When Ta<sub>2</sub>CuAl (I4/mmm) is calculated with r2SCAN meta-GGA, the mean atomic volume is 15.6 Å³/atom.